DFT results

We ran r²SCAN on Nb4O5 (space group Cmmm) and found that its net magnetic moment is 0.00 μB per atom.

When D88 Mn5Ge3 is calculated with revTPSS, the formation energy is -0.21 eV per atom.

When Na2ZnNiO4 (space group P2/m) is calculated with HSE06, the computed least direct gap is 1.30 eV.

We ran LDA on BaZn3Al2 (space group Pnma, no. 62) and found that its net magnetic moment is 0.00 μB per atom.

We ran the study of doping limits (r2SCAN+rVV10, against HSE06's band edges) on TlInP2 (space group I-42d, no. 122) and found that its p-type doping limit above the valence-band top is -0.03 eV and its n-type doping limit below the conduction-band bottom is -1.10 eV.

When MnAl2 (space group C2/c) is calculated with r²SCAN, the density is 4.27 g/cm³, the energy above competing phases is 32 meV/atom, the cohesive energy is 3.70 eV/atom and the states at Fermi level is 0.34 per eV per atom.

When Lu3TaV7SiO24 (space group P1, no. 1) is calculated with HSE06 (remark: the magnetic order is undecided), the lead of parallel spins over the best other order is -2 meV per magnetic atom.

When LaDy5Al6O18 (space group Pmc21, no. 26) is calculated with r²SCAN, the volume is 10.3 Å³ per atom.

When Sc3In(SH)4S4 (space group P3m1, no. 156) is calculated with r²SCAN, the formation energy is -1.15 eV per atom.

When ordered Ge0.5Si0.5O2 (space group Cmmm, no. 65) is calculated with HSE06, the computed least direct gap is 5.29 eV and the computed band gap with spin-orbit coupling is 5.29 eV.

We ran PBEsol on WOsIr2 (space group P2/m, no. 10) and found that its density is 21.96 g/cm³, its energy above competing phases is 176 meV/atom and its states at Fermi level is 0.71 per eV per atom.

When AuRhS2 (space group P63/mmc) is calculated with r2SCAN+rVV10, the formation energy is -0.48 eV per atom.

When CaMgTeSe (space group P63mc, no. 186) is calculated with HSE06, the computed least direct gap is 2.70 eV and the computed band gap with spin-orbit coupling is 2.23 eV.

When RbReO4 (space group Pnma) is calculated with HSE06, the computed band gap is 5.93 eV.

We ran r²SCAN on the (11-20) facet of Pd3Ag3Zn2Al4 (space group P-3m1, no. 164) and found that its work function is 4.75 eV.

We ran r²SCAN on the (101) facet of La2NiN (space group Cmcm, no. 63) (spin-unpolarized) and found that its work function is 2.37 eV.

We ran the study of adsorption in the RPA (on RPBE's orbitals and structures) on the (31-1) facet of Pt2Cu5 (space group C2/m, no. 12) and found that its energy of CO on one atom less that at its best other site, in the RPA is -0.29 eV and its energy of H on one atom less that at its best other site, in the RPA is 0.07 eV.

When WB6O12 (space group R-3, no. 148) is calculated with r²SCAN, the bulk modulus is 48 GPa.

We ran r²SCAN on the (51-2) facet of AgCdGaTe3 (space group Cm, no. 8) and found that its surface energy is 0.27 J/m².

When the (11-23) facet of Hf2W3Al (space group R-3m, no. 166) is calculated with r²SCAN, the surface energy is 2.59 J/m².

We ran r²SCAN on a neutral Sr vacancy in rock-salt SrO (space group Fm-3m) and found that its change of the net moment by a vacancy is 1.97 μB.

We ran HSE06 on Cs3Li2CuTe3 (space group P-1, no. 2) and found that its computed least direct gap is 2.57 eV and its computed band gap with spin-orbit coupling is 2.43 eV.

When CaZr2WO8 (space group I-42m, no. 121) is calculated with r²SCAN, the density is 6.14 g/cm³ and the cohesive energy is 6.90 eV/atom.

When InGaTeO6 (space group P-31c, no. 163) is calculated with HSEsol, the net magnetic moment is 0.00 μB per atom.